The reaction Hf* + 4 F* + 2 HCl(g) → Hf vacancy + HfF2Cl2(g) + 2 HF(g) at a top Hf atom (originally bonded to 6 F; already out on the surface, 6.3 Å from its lattice site) on HfO2(-111) (monoclinic, fluorinated surface, 18.3 F/nm²) (rebuilt surface geometry, in-plane cell area 1.31 nm²) was studied in r2SCAN+rVV10 (remark: this method missed its lab check on which materials etch; the surface has many rebuilt forms, and lower ones may exist; the surface is metastable, as it has a lower form), where its overall reaction energy per removed atom equals 2.96 eV. Within rev-vdW-DF2//r2SCAN+rVV10, the reaction Ga* + 3 F* + 2 C2H6(g) → Ga vacancy + GaF(C2H5)2(g) + 2 HF(g) at a top Ga atom (originally bonded to 5 F) on GaF3(01-12) at its fivefold site (2.01 nm² cell) (remark: r2SCAN+rVV10 missed its lab check on which materials etch) is found to have an overall reaction energy per removed atom of 5.32 eV.